crystal & symmetry & case & functional & remark & result \\
\hline
pair of neutral Kr and Xe atoms in vacuum & - & Φ = V/VC, with VC the bare-nucleus Coulomb repulsion, lowest electronic state found & scalar-relativistic r²SCAN & this method missed its lab check on noble gases' repulsion below 80 eV & V(r)/[Z₁Z₂e²/(4πε₀r)] at a separation of 3.5 Å 1.12e-05; V(r)/[Z₁Z₂e²/(4πε₀r)] at a separation of 3.75 Å 3.4e-06 \\
wz-AlN:Ga,La with 4.17% Ga and 4.17% La as percentages of all cation sites & - & zero external stress, random alloy modelled by one Al44Ga2La2N48 SQS & DFT-LDA & not checked against measurements & a 3.126 Å; c-axis length 5.007 Å \\
the reaction CH3C(C)CH* → CH3CC* + CH* on Si-terminated TaSi2(10-12) & - & - & optB88-vdW//rev-vdW-DF2 & not checked against measurements & reaction energy at infinite separation of the adsorbed species 0.32 eV \\
α-quartz silica & P3_221, no. 154 & oxygen-site vacancy neighboring hydrogen in an interstitial position, charge state +1, C1 symmetry & r²SCAN & further local modes may be missing & bond length r(H–Si) in the defect centre 1.465 Å; net spin magnetic moment 0 μ_B \\
OH-terminated amorphous HfO2 (6.7 OH nm⁻²) & - & reaction OH* + PhPO3H2 → C6H6O3P* + H2O (with further changes of bonds; PhPO3H2 = phenylphosphonic acid), slab cell with a surface area of 1.19 nm² & r²SCAN+rVV10 & one patch of a glass that a learned potential made; other bonds change too & final-state (FS) bond length of the new Hf–O bond 2.07 Å \\
amorphous Ga2O3 (a-Ga2O3) & - & O atom (bonded to 3 Ga at 1.83 to 2.00 Å), defect-free, melt-quenched sample 4 & r²SCAN with semicore states & such values missed their lab check; a learned potential made the glass & C_Q(¹⁷O) 6.16 MHz \\
reaction Rh(C2H4)2(acac)* → Rh(C2H4)(acac)* + C2H4* on Rh(211) & - & acac: acetylacetonate & rev-vdW-DF2 & DFT didn't follow the whole path & d(Rh–C) at the transition state for the bond being cleaved 3.06 Å; modulus of the imaginary harmonic frequency of the transition structure on a rigid slab 96 cm⁻¹; net Bader charge on the adsorbate in the activated complex -0.27 e; ZPE correction to the forward barrier -0.07 eV \\
gas-phase reaction Ru(EtCp)(dmpd) + C6H5OH → Ru(OC6H5)(EtCp) + Hdmpd & - & second reactant: a molecular model of a phenolic hydroxyl; surface modeled: an oxidised carbon mask, or a resist; Hdmpd: 2,4-dimethyl-1,3-pentadiene, dmpd: 2,4-dimethylpentadienyl & transition-state theory with Eckart tunneling on ωB97M-V//ωB97X-D3(BJ) & not checked against measurements; part of the path wasn't followed, so the barrier may be higher & common logarithm of the limiting high-pressure reaction probability per collision at 100 °C -17.8; common logarithm of the limiting high-pressure reaction probability per collision at 200 °C -14.6; common logarithm of the limiting high-pressure reaction probability per collision at 300 °C -13.3; common logarithm of the limiting high-pressure reaction probability per collision at 400 °C -12.3 \\
gas-phase abstraction Co(tmeda)Cl2 + H → Co(CH3N(CH3)CH2CHN(CH3)CH3)Cl2 + H2 & - & tmeda: tetramethylethylenediamine & transition-state theory with Eckart tunneling on r²SCAN-D4//ωB97X-D3(BJ) & not checked against measurements; spin-contaminated; part of the path wasn't followed, so the barrier may be higher & log10 of the high-pressure-limit rate constant (cm³ molecule⁻¹ s⁻¹) at 100 °C -9.1; log10 of the high-pressure-limit rate constant (cm³ molecule⁻¹ s⁻¹) at 200 °C -9.3; log10 of the high-pressure-limit rate constant (cm³ molecule⁻¹ s⁻¹) at 300 °C -9.5; log10 of the high-pressure-limit rate constant (cm³ molecule⁻¹ s⁻¹) at 400 °C -9.6 \\
clean ruthenium (0001) surface & - & reaction Hf(NMe2)4 → Hf(NMe2)3* + NMe2* (Hf(NMe2)4 = tetrakis(dimethylamido)hafnium) at a full inhibitor layer of isopropanol (bound by iPrOH → C3H7O* + ½ H2; 3.8 per nm²), less one molecule per cell,, slab cell with a surface area of 1.57 nm² & rev-vdW-DF2//r²SCAN+rVV10 & not checked against measurements; the inhibitors move aside, over an unknown barrier & reaction energy to the adsorbed products, relative to the separated reactants 0.49 eV \\
the gas-phase dissociative electron attachment e⁻ + AlCl(OiPr) → Al(OiPr) + Cl⁻ & - & - & CCSD(T)//ωB97X-D3(BJ) & not checked against measurements & thermodynamic threshold energy at 0 K -0.59 eV \\
the reaction SiH2I* → SiHI* + H* on Co/Si-terminated CoSi(100) & - & - & RPBE//rev-vdW-DF2 & not checked against measurements; a bond is so stretched that an adsorbate may be little more than its pieces & reaction energy at infinite separation of the adsorbed species 0.26 eV \\
hydrogen interstitial in melt-quenched amorphous InGaZnO4 (3 K/ps) & - & 168-atom model no. 8, EF = E_CBM, chemical potential from ½H2 & r²SCAN & a learned potential made the glass; not checked against measurements; includes a lasting rearrangement of the glass & formation energy E_f at the most favorable site for OH with two neighboring trapped electrons at charge -1 0.61 eV \\
wurtzite beryllium oxide & - & ruthenium in an interstitial position & DD-RSH-CAM & a lower state may be missing; less sure for a partly filled d or f shell; the host's gap may be too wide; this method missed its lab check & (2+/3+) triple donor level above the valence band 2.93 eV; (2+/3+) triple donor level below the conduction band 8.74 eV; (1+/2+) double donor level above the valence band 6.67 eV; (1+/2+) double donor level below the conduction band 5.01 eV; (0/1+) donor level above the valence band 7.54 eV; (0/1+) donor level below the conduction band 4.13 eV \\
adsorbate-free Mo(110) & - & reaction TiCl3* → TiCl2* + Cl* (further dissociation; following TiCl4 → TiCl3* + Cl*; the grafted Ti is bonded to three Mo of the surface), lateral cell area of 1.12 nm² & RPBE//r²SCAN+rVV10 & not checked against measurements & activation barrier 0.01 eV; ΔE‡_rev 0.02 eV \\
OH-terminated amorphous Al2O3 (7.2 OH nm⁻²) & - & Mo(CO)6 adsorbed on a full inhibitor layer of iodoethane (bound by EtI + H* → C2H5* + HI; 4.5 per nm²), slab cell with a surface area of 1.11 nm² & transition-state theory on rev-vdW-DF2//r²SCAN+rVV10 & not checked against measurements; one patch of a glass that a learned potential made; the slab has a lower form; with estimated vibrations & kB T² d ln k_des/dT for molecular desorption at 250 °C 0.38 eV; 150 °C rate constant for desorption as the intact molecule, as log10(k/s⁻¹) 11.9; 250 °C rate constant for desorption as the intact molecule, as log10(k/s⁻¹) 12.8 \\